Simulation summary

DFT (r2SCAN) run on amorphous InGaZnO4, O atom (bonded to 3 Ga; 2.72 Å from the defect) at an O vacancy (charge 0; the missing O was bonded to 1 In, 1 Ga and 1 Zn; nearest metals Zn at 1.6 Å, Ga at 1.9 Å, In at 1.9 Å, Ga at 2.6 Å and Ga at 3.0 Å) (remark: not checked against measurements; a learned potential made the glass; with the core hole its sign may differ) finished: initial-state O 1s core-level shift (CLS) from the mean O binding energy in the defect-free film = 0.06 eV, initial-state O 1s core-level binding energy shift relative to the same atom in the defect-free structure = 0.01 eV